Computed values

We ran PET-OMat-S (machine-learned potential) on CuAlAsCl [R3m] (remark: without LO-TO splitting) and found that its maximum zone-center phonon frequency (no LO-TO splitting) is 385 cm^-1. We ran LAK on GeTiO4 [P2_1] and found that its calculated VBM–CBM gap is 4.6 eV. When a 2D sheet of NiO (nickel(II) oxide) is calculated with DFT (PBEsol), the work function φ is 4.9 eV. When Cd2STe [P63mc] (P3m1 order with 50% unlike pairs) is calculated with PET-MAD-S 1.6 (machine-learned potential), the mean atomic volume is 30 A^3/atom.